an extra Ba atom in amorphous InGaZnO4, charge +2, mean over cells; r2SCAN (remark: a learned potential made the glass); E_strain(TS) of the amorphous host, migration: 5.28 eV
an extra In atom in amorphous Al2O3, charge +1, mean over cells; r2SCAN (remark: a learned potential made the glass); E_strain(TS) of the amorphous host, migration: 2.98 eV